crystal & space group & functional & result \\
\hline
C15H13ClNO2PSe & P-1 & r²SCAN+rVV10 & average Bader charge of C 0.10 e; average Bader charge of H 0.08 e; average Bader charge of P 2.46 e; average Bader charge of O -1.30 e; average Bader charge of N -1.57 e; average Bader charge of Se -0.44 e \\
Hg(PF6)I & P1 & r²SCAN+rVV10 & average Bader charge of Hg 0.81 e; average Bader charge of P 3.99 e; average Bader charge of I 0.10 e; average Bader charge of F -0.82 e \\
Pd1 Pt1 Zn6 & P4/mmm & DFT (r2SCAN) & average Bader charge of Pd -0.62 e; average Bader charge of Pt -1.07 e; average Bader charge of Zn 0.28 e \\
rhombohedral LaAlO$_{3}$ & - & DFT (r2SCAN) & average Bader charge of La 2.15 e; average Bader charge of Al 2.59 e; average Bader charge of O -1.58 e \\